At the PBEsol on HSE06 bands + SOC level, antifluorite Na2Se (+3% isotropic strain within the (001) plane) shows a μ_n (directional avg., T = 300 K) of 89.82 cm²/Vs, an electron mobility (strain-plane average, 300 K) of 90.54 cm²/Vs and a mobility of electrons along the normal to the strained plane at T = 300 K of 88.36 cm²/Vs. At the vdW-DF-cx level, C11b PdTi2 (-1.5% isotropic strain within the (001) plane) shows an electronic density of states near the Fermi level (within about 0.2 eV) of 0.661 states/eV per atom and a ⟨v_F⟩ of 3.971 10⁵ m/s. At the GGA-PBEsol level, CsCl-type RuSi shows a bulk modulus B of 277 GPa. According to GW (G0W0 from PBE), PbZnS2 (P-4m2) has a calculated minimum direct band gap of 2.136 eV.